## amorphous InGaZnO4, Zn atom (bonded to 4 O at 1.92 to 2.08 Å), defect-free, quenched sample 3
r²SCAN results
remark: such values missed their lab check; a learned potential made the glass
⁶⁷Zn NMR quadrupolar coupling parameter C_Q: 24.6 MHz
EFG asymmetry parameter η: 0.33